1. hexagonal Al3 Li1 (P6_3/mmc, #194): revPBE (remark: doubtful) DOS near E_F (about ±0.2 eV) 0.354 states/eV per atom
2. Heusler AuCuZn2 (Fm-3m), -2% uniaxial strain along [111]: r2SCAN+D3(BJ) DOS near E_F (about ±0.2 eV) 0.231 states/eV per atom, average Fermi velocity 14.27 10⁵ m/s
3. tetragonal Mn1 Ru1 Ti2 (P4/mmm, #123): DFT-LDA DOS near E_F (about ±0.2 eV) 0.755 states/eV per atom, average Fermi velocity 3.711 10⁵ m/s, spin polarization around the Fermi energy -19.25 %, highest spin moment of any atom 0.310 μ_B
4. WP2 (C2/m), +2.4% uniaxial strain along [001], other dimensions held: r2SCAN meta-GGA DOS near E_F (about ±0.2 eV) 0.251 states/eV per atom, ΔE vs. the undeformed cell 10.02 meV per atom, uniaxial stress σ (positive in tension) 8.981 GPa
5. orthorhombic Pt1 Ru3 (Pmm2, #25): LAK DOS near E_F (about ±0.2 eV) 1.095 states/eV per atom, average Fermi velocity 3.812 10⁵ m/s
6. Ca2HgSb (Fm-3m), +3% biaxial strain in the (111) plane: DFT (PBE) DOS near E_F (about ±0.2 eV) 0.771 states/eV per atom, average Fermi velocity 5.484 10⁵ m/s
7. monoclinic Ag1 Au2 In1 Sn4 (P2/m, #10): DFT (PBEsol) DOS near E_F (about ±0.2 eV) 0.429 states/eV per atom
8. tetragonal copper gallium sulfide (CuGaS2) (P4/mmm, #123), +2% uniaxial strain parallel to [001]: DFT (PBEsol) DOS near E_F (about ±0.2 eV) 0.379 states/eV per atom, average Fermi velocity 6.934 10⁵ m/s, ΔE vs. the undeformed cell 3.155 meV per atom, uniaxial stress σ (positive in tension) 3.145 GPa
9. LiPd3 (Pm-3m): WC DOS near E_F (about ±0.2 eV) 0.856 states/eV per atom, average Fermi velocity 3.478 10⁵ m/s
10. hexagonal tantalum nitride (TaN) (P-6m2, #187), at the lattice parameters of VN: LAK DOS near E_F (about ±0.2 eV) 0.046 states/eV per atom
11. In4SrP2 (R-3m), on the lattice of Li4SrP2: DFT (PBEsol) DOS near E_F (about ±0.2 eV) 0.676 states/eV per atom
12. trigonal ordered Ba0.5Sr0.5PtAs (P-3m1, #164), ε = -3% along [11-20], all other strain components zero: DFT (PBEsol) DOS near E_F (about ±0.2 eV) 0.605 states/eV per atom, ΔE vs. the undeformed cell 11.60 meV per atom, uniaxial stress σ (positive in tension) -5.101 GPa
13. orthorhombic Re1 W3 (Immm, #71), +3% uniaxial strain parallel to [001]: r2SCAN meta-GGA DOS near E_F (about ±0.2 eV) 0.590 states/eV per atom, average Fermi velocity 6.414 10⁵ m/s, ΔE vs. the undeformed cell 18.34 meV per atom, uniaxial stress σ (positive in tension) 12.39 GPa
14. tetragonal Co1 Cu1 Mo1 Ni1 (I-4m2, #119): DFT (PBE) DOS near E_F (about ±0.2 eV) 0.819 states/eV per atom, average Fermi velocity 2.733 10⁵ m/s
15. Hf1 S4 W1, atomically thin sheet: r2SCAN meta-GGA DOS near E_F (about ±0.2 eV) 0.469 states/eV per atom
16. orthorhombic Bi1 Ga1 Ni6 (Pmm2, #25), +4.5% isotropic strain within the (010) plane: DFT (PBE) (remark: doubtful) DOS near E_F (about ±0.2 eV) 0.942 states/eV per atom
17. cubic Co2 Hf1 (Fd-3m, #227), external pressure of 3 GPa: r2SCAN meta-GGA DOS near E_F (about ±0.2 eV) 1.290 states/eV per atom
18. cubic tungsten disilicide (WSi2) (Fm-3m, #225): DFT (PBEsol) DOS near E_F (about ±0.2 eV) 0.786 states/eV per atom, relative energy E_rel vs. the MoSi2-type polymorph 921.6 meV per atom
19. monoclinic ordered PtGe0.25Si0.75 (Pm, #6), +2.4% uniaxial strain parallel to [100]: r2SCAN meta-GGA DOS near E_F (about ±0.2 eV) 0.233 states/eV per atom
20. monoclinic Co1 Ge1 Ni3 Si3 (Pm, #6), +1% isotropic strain within the (010) plane: r2SCAN+rVV10 DOS near E_F (about ±0.2 eV) 0.277 states/eV per atom
21. BaZrTe6 (Amm2), +3% biaxial strain in the (001) plane: PBEsol+D3(BJ) DOS near E_F (about ±0.2 eV) 0.491 states/eV per atom
22. tetragonal Ba1 La1 Mn2 Sb4 (I4mm, #107), +1.2% isotropic strain within the (110) plane: DFT (PBE) DOS near E_F (about ±0.2 eV) 0.557 states/eV per atom, highest spin moment of any atom 3.662 μ_B, ΔE vs. the undeformed cell 2.255 meV per atom, average in-plane stress (σ_xx + σ_yy)/2 (tensile > 0) 1.071 GPa
23. orthorhombic Ag4 Bi1 (Ccce, #68), external pressure of 1.5 GPa: DFT (PBE) DOS near E_F (about ±0.2 eV) 0.321 states/eV per atom
24. tetragonal Hg3 Pb1 Se1 Te3 (P4/mmm, #123), at the lattice parameters of CdHg3SeTe3: DFT (PBE) (remark: doubtful) DOS near E_F (about ±0.2 eV) 0.407 states/eV per atom